First-principles data

1. palladium (space group Fm-3m, No. 225), I_i, at 1 bar I2, assuming no compound formation: r2SCAN+rVV10 on rescaled r2SCAN geometries (remark: not checked against measurements; run without spin, though r2SCAN would give the crystal moments; the small cell strains the interstitial, raising its energy) log10 of the solubility in I atoms per host atom (100 °C) -60.5, log10 of the solubility in I atoms per host atom (400 °C) -35.4, log10 of the solubility in I atoms per host atom (800 °C) -23.7
2. ruthenium monosilicide (space group Pm-3m, No. 221), I_i, I on the Si site with the host atom pushed off it, p(I2) = 1 bar, assuming no compound formation: RPBE on rescaled r2SCAN geometries (remark: not checked against measurements; the small cell strains the interstitial, raising its energy) log10 of the solubility in I atoms per host atom (100 °C) -160.6, log10 of the solubility in I atoms per host atom (400 °C) -90.8, log10 of the solubility in I atoms per host atom (800 °C) -58.4
3. NiAl (space group Pm-3m), interstitial I, I takes a site of Al and pushes that atom out, under 1 bar each of HI and H2, if no compound forms: r2SCAN meta-GGA (remark: not checked against measurements; the lowest interstitial has a host atom off its site, which may take a high barrier to reach; the small cell strains the interstitial, raising its energy) log10 of the solubility in I atoms per host atom (100 °C) -140.5, log10 of the solubility in I atoms per host atom (400 °C) -79.5, log10 of the solubility in I atoms per host atom (800 °C) -51.1